orthorhombic Zr4CN3 (Pmmm), neutral point defect V_N (site 1 of 2), 32-atom cell by LDA → density of states within about 0.4 eV of the Fermi level 0.321 states/eV per atom
tetragonal NiCoFe (I4mm), point defect Mn_Co, 1 in 9 by r²SCAN → density of states within about 0.4 eV of the Fermi level 0.691 states/eV per atom, spin polarisation near the Fermi level -61.07 %, net spin moment of the cell 49.68 μB, largest spin moment on one atom 3.301 μB
SnSi9C2 (Cm), neutral H interstitial, 36-atom cell by PBE → density of states within about 0.4 eV of the Fermi level 0.145 states/eV per atom
CuRh2Se4 (I41/amd), neutral Se interstitial, 28-atom cell by r²SCAN → density of states within about 0.4 eV of the Fermi level 0.390 states/eV per atom
tetragonal PdPtSi (I-4m2), neutral point defect Pd_Pt, 24-atom cell by WC → density of states within about 0.4 eV of the Fermi level 0.418 states/eV per atom
trigonal Pd6GeSi2 (P3) by r2SCAN+rVV10 → density of states within about 0.4 eV of the Fermi level 0.219 states/eV per atom
Rh2P (Fm-3m) by PBE → density of states within about 0.4 eV of the Fermi level 0.331 states/eV per atom
orthorhombic WSnHfGeO8 (Imm2) by TPSS → density of states within about 0.4 eV of the Fermi level 0.260 states/eV per atom
rhombohedral Ti4C3 (R-3m), point defect Zn_Ti (site 2 of 2), 1 in 16 by optB88-vdW → density of states within about 0.4 eV of the Fermi level 0.537 states/eV per atom
rock-salt NbC (Fm-3m), Hf substituting for Nb, 1 in 16 by r²SCAN → density of states within about 0.4 eV of the Fermi level 0.348 states/eV per atom
Nb4VSe8 (P63/mmc), P substituting for Se (3-fold site), 1 in 16 by PBEsol → density of states within about 0.4 eV of the Fermi level 0.438 states/eV per atom, spin polarisation near the Fermi level 26.82 %, net spin moment of the cell 3.302 μB, largest spin moment on one atom 1.519 μB
tetragonal CSi3 (P-4m2), neutral point defect C_Si (next to 4 Si), 32-atom cell by vdW-DF → density of states within about 0.4 eV of the Fermi level 0.091 states/eV per atom